Simulation summary

[r²SCAN+U, harmonic] delafossite CuAlO2 (R-3m), element: Cu: single-axis r.m.s. atomic displacement √⟨u²⟩ of Cu at T = 298 K (r2SCAN with Hubbard U) = 0.089 angstrom